Simulation summary

We ran r2SCAN with a full core hole on an O atom (neighbours In at 2.11 Å (which has 5 O), In at 2.25 Å (6 O), In at 2.27 Å (6 O), In at 2.39 Å (6 O)) in amorphous InGaZnO4 quenched at 270 K/ps (defect-free, quenched sample 3, 1 eV broadening, energy scale calibrated to ZnO's measured peak) (remark: not checked against measurements; a learned potential made the glass) and found that its oxygen K-edge photoabsorption cross section at peak 1 of 3 is 1.19 Mb, its σ_peak (O K-edge, 2nd of 3 peaks) is 0.91 Mb and its O K-edge absorption cross section at the 3rd of 3 peaks is 0.37 Mb.
When an O atom (of a hydroxyl; neighbours In at 2.18 Å (which has 5 O), In at 2.25 Å (5 O), In at 2.29 Å (6 O); H at 1.007 Å; 1.01 Å from the defect) at interstitial H (charge +1; as a hydroxyl; nearest metals In at 2.5 Å, In at 2.7 Å, In at 2.7 Å, Ga at 2.8 Å and Ga at 2.9 Å) in amorphous ternary oxide containing indium and gallium in a mole ratio of 3 to 1 (1 eV broadening, energy scale calibrated to ZnO's measured peak) is calculated with r2SCAN with a full core hole (remark: not checked against measurements; a learned potential made the glass; includes a lasting rearrangement of the glass), the oxygen K-edge photoabsorption cross section at peak 1 of 3 is 0.73 Mb, the σ_peak (O K-edge, 2nd of 3 peaks) is 1.26 Mb and the O K-edge absorption cross section at the 3rd of 3 peaks is 0.96 Mb.